Calculated properties

crystal  space group  system  theory  result  experiment
ordered Mg₀.₇₅Zn₀.₂₅O  Cmmm, #65  -  DFT (r2SCAN)  volume 9.4 Å³/atom  -
cadmium silicon phosphide (CdSiP₂)  Pca2₁, #29  -  DFT (r2SCAN)  net magnetic moment 0.00 μB/atom  -
BeI2  Ibam  -  HSE06+D3  calculated least direct gap 4.76 eV; density 4.55 g/cm³; energy above competing phases 16 meV/atom  density 4.325 g/cm³ (orthorhombic, 298 K)
Cu₃In₅S₆Sb₂  I4̄3m, #217  -  DFT (r2SCAN)  density 5.12 g/cm³; energy above competing phases 79 meV/atom; cohesive energy 3.36 eV/atom  -
BrGaSe  R3m, #160  -  HSE06+D3  formation energy -0.81 eV/atom  -
CaAl2Te4  I422  -  DFT (r2SCAN)  shear modulus 13 GPa; Young's modulus 33 GPa  -
YFe4Pt2  P42/mnm  (211) surface  DFT (r2SCAN)  surface energy 1.81 J/m2  -
AlMg₆SbTe₇Zn  Pm, #6  carriers: holes  HSE06 with spin-orbit coupling where it matters, at 300 K  density-of-states mass of the holes in HSE06 0.83 mₑ  -